DFT results

| Crystal | Space group | Theory | Result |
|---|---|---|---|
| CSi7 | I-42m | M11 | calculated smallest direct gap 5.354 eV |
| Cd4ZnBeSe6 | No. 8 | HSE12s+SOC | calculated smallest direct gap 1.988 eV; hole mass (harmonic mean over directions) 0.349 m_e |